r²SCAN+U run on CoO₇P₂ [P1̄, #2] finished: volume scaling exponent of the magnetic moment = 1.53, bulk modulus −V(∂P/∂V) = 74.7 GPa
r2SCAN run on Ba₆CaSr₅ [Immm, #71] finished: volume scaling exponent of the magnetic moment = -0.10, bulk modulus −V(∂P/∂V) = 10.6 GPa
r2SCAN run on CoGe₂ (cobalt digermanide) [Pnnm, #58] finished: volume scaling exponent of the magnetic moment = 1.87, bulk modulus −V(∂P/∂V) = 103 GPa
r2SCAN run on Cu₂GaMnS₄ [I4̄2m, #121] finished: volume scaling exponent of the magnetic moment = 0.59, bulk modulus −V(∂P/∂V) = 78.1 GPa